Formula	System	Theory	Remark	Vertical IE [eV]	Ionization energy (adiabatic) [eV]	Adiabatic electron affinity for forming the anion as weakly bound fragments [eV]
gaseous CoCp(CO)(OH2)	name: aqua(carbonyl)(cyclopentadienyl)cobalt	PBE0-D3(BJ)//ωB97X-D3(BJ)	not checked against measurements; a ground state's spin is unsure	6.76	6.24	0.99